Computed values

Task: estimate the r2SCAN meta-GGA result for AgSbSSe (R3m, No. 160) (on the lattice of AgAuSSe).
Answer: density of states within about 0.2 eV of the Fermi level 0.393 states/eV per atom and mean Fermi velocity 3.717 10⁵ m/s

Q: What does DFT (PBEsol) give for Li2PtPdZn4 (R-3m) (-2% uniaxial strain along [11-20])?
A: The density of states within about 0.2 eV of the Fermi level is 0.295 states/eV per atom, the energy relative to the unstrained cell is 0.889 meV/atom and the uniaxial stress, positive in tension is 0.061 GPa.

Q: What does r²SCAN+rVV10 give for ordered Sn0.3Ge0.7 (R3m, No. 160) (+2.25% biaxial strain in the (0001) plane)?
A: The density of states within about 0.2 eV of the Fermi level is 0.098 states/eV per atom.

Q: What does DFT (PBEsol) give for silver tin nitride (AgSnN) (P63mc, No. 186) (remark: doubtful)?
A: The density of states within about 0.2 eV of the Fermi level is 0.045 states/eV per atom.

Q: What does LDA (VWN) give for MoOS (P4/nmm, No. 129)?
A: The density of states within about 0.2 eV of the Fermi level is 0.567 states/eV per atom.

Q: What does TPSS give for zinc copper phosphide (ZnCu2P2) (I4/mmm, No. 139)?
A: The density of states within about 0.2 eV of the Fermi level is 0.309 states/eV per atom.

Q: What does RPBE give for intermetallic WMo3Ir2Pt2 (Pmm2, No. 25) (+1.2% uniaxial strain along [010])?
A: The density of states within about 0.2 eV of the Fermi level is 0.536 states/eV per atom.

Task: estimate the AM05 result for intermetallic PtCuAl3 (P3m1, No. 156) (+2% biaxial strain in the (0001) plane).
Answer: density of states within about 0.2 eV of the Fermi level 0.187 states/eV per atom and mean in-plane stress, positive in tension 5.397 GPa

Q: What does r²SCAN+D3(BJ) give for yttrium monochloride (F-43m, No. 216) (remark: doubtful: the average over energy may be far from the value at the Fermi level itself, and can even change the other way)?
A: The density of states within about 0.2 eV of the Fermi level is 0.763 states/eV per atom.

Task: estimate the AM05 result for VNbC2 (P-6m2).
Answer: density of states within about 0.2 eV of the Fermi level 0.888 states/eV per atom, mean Fermi velocity 2.734 10⁵ m/s, spin polarisation near the Fermi level -0.06 % and largest spin moment on one atom 0.391 μB

Task: estimate the r2SCAN meta-GGA result for intermetallic Rh3Cu (Pmmm, No. 47) (on the lattice of Pt3Cu).
Answer: density of states within about 0.2 eV of the Fermi level 1.464 states/eV per atom and mean Fermi velocity 2.605 10⁵ m/s

Task: estimate the r2SCAN meta-GGA result for antiperovskite La3InN (Pm-3m) (-2% biaxial strain in the (001) plane).
Answer: density of states within about 0.2 eV of the Fermi level 0.440 states/eV per atom, energy relative to the unstrained cell 10.87 meV/atom and mean in-plane stress, positive in tension -3.281 GPa

Q: What does DFT (PBE) give for Pb3GeSi6 (R3m) (remark: doubtful)?
A: The density of states within about 0.2 eV of the Fermi level is 0.126 states/eV per atom.

Q: What does DFT (PBE) give for Sn2Ge3Si3 (Pm) (remark: doubtful)?
A: The density of states within about 0.2 eV of the Fermi level is 0.063 states/eV per atom.

Task: estimate the DFT (PBEsol) result for zirconium titanium nitride (ZrTi2N3) (I4/mmm, No. 139) (+2% biaxial strain in the (001) plane).
Answer: density of states within about 0.2 eV of the Fermi level 0.398 states/eV per atom, energy relative to the unstrained cell 15.93 meV/atom and mean in-plane stress, positive in tension 11.88 GPa

Q: What does optB88-vdW give for tantalum tungsten sulfide (TaWS4) (P-6m2, No. 187) (+1.6% uniaxial strain along [11-20], other dimensions held)?
A: The density of states within about 0.2 eV of the Fermi level is 0.402 states/eV per atom, the energy relative to the unstrained cell is 3.090 meV/atom and the uniaxial stress, positive in tension is 3.272 GPa.